DFT results

* amorphous In-Ga oxide (In:Ga = 1:5), O atom (bonded to 3 Ga at 1.83 to 1.87 Å), defect-free, quenched sample 4: LAK on r²SCAN geometries (remark: such values missed their lab check; a learned potential made the glass) oxygen-17 quadrupolar coupling C_Q 5.11 MHz
* amorphous In-Ga-O with In:Ga = 2:1, O atom (bonded to 2 In and 1 Ga at 1.77 to 2.11 Å), defect-free, melt-quenched sample 4: LAK on r²SCAN geometries (remark: such values missed their lab check; a learned potential made the glass; the sign means little, as η is near 1) oxygen-17 quadrupolar coupling C_Q 4.66 MHz